With r2SCAN + Boltzmann transport, we obtain for fcc Ir(100) with a thin melt-quenched Si3N4 overlayer (layer coverage 47 nm⁻², mean over 2 configurations, surface supercell area 118 Å²) (remark: this method missed its lab check; a learned potential made the layer) a 1 − p, with p the Fuchs specularity parameter (0 for specular reflection) of 0.887 and a dρ/d(1/t) per surface in the thick-film limit of 6.57 μΩ cm nm.